Computed values

tetragonal intermetallic Ca2PdGa12 (space group P4/mmm, no. 123) was studied in r2SCAN, where its unscreened plasma energy of the conduction electrons equals 5.10 eV, its smallest eigenvalue of the unscreened plasma frequency tensor equals 2.35 eV, its lowest plasmon energy ħω_pl equals 13.87 eV, its fraction of incident sunlight absorbed by an opaque specimen equals 36 %, its luminous transmittance T_lum for a 10 nm thin film equals 15 % and its hyperbolic spectral bandwidth Δ(ħω) equals 0.00 eV.
monoclinic copper aluminum sulfide Cu3Al14S24 (space group Cm, no. 8) was studied in r2SCAN, where its second-order elastic constant C46 equals -15.6 GPa.
rhombohedral intermetallic MgPt4CuGa2 (space group R-3m, no. 166) was studied in r2SCAN, where its D(EF) with spin-orbit interaction equals 0.44 per eV per atom.
Within r²SCAN+rVV10, C24H22Cl2CoN6O2 (space group P-1) is found to have an effective mass of electrons (13° from the normal to the a–c plane) of 16 mₑ.